Simulation summary

RPBE predicts that monoclinic Mn<sub>2</sub>SiWO<sub>7</sub> in Cm has a highest spin magnetic moment among all atomic sites of 4.324 μB.